First-principles data

According to TASK, Ti$_4$SnO$_{10}$ (titanium tin oxide) (P$\bar{1}$) has a calculated E$_g$^dir − E$_g$ (TASK) of 0.00 eV. At the r²SCAN+rVV10 level, a neutral Bi monovacancy (VBi) in CaAgBi$_2$ intermetallic (P4/nmm) (bismuth chemical potential at its upper limit) shows a formation energy of 0.55 eV. At the DFT-PBEsol level, Ba2AlGe2 (C2/m) shows a G of 23 GPa and a Young's modulus of 55 GPa. According to DFT-r2SCAN, ordered CdSe$_{0.5}$S$_{0.5}$ (P$\bar{4}$m2) has a volume per atom of 27.1 Å3/atom. According to DFT-HSE06, CuMg2AlSe4 (I-4) has a calculated direct band gap of 2.68 eV, a mass density of 3.92 g/cm^3 and a signed distance to the hull of all other phases (positive above) of 12 meV per atom. At the DFT-r2SCAN level, Fe$_3$Co$_4$Ga intermetallic (Im$\bar{3}$m) (elements: metals) shows a formation energy E$_f$ of the most favorable swap defect between two different elements of -0.28 eV. At the r²SCAN+rVV10 level, double perovskite Ba$_2$MgMoO$_6$ shows a G of 86 GPa and a Young's modulus of 213 GPa. According to r²SCAN+U, nickel(II) niobate (NiNb$_2$O$_6$) (P$\bar{1}$) has a formation energy per atom of -2.57 eV per atom.